DFT results

Calculations on a sheet of HgI2 in I41/amd (1 layer) with HSE06+D3 yield an E_vac − E_VBM of 7.06 eV.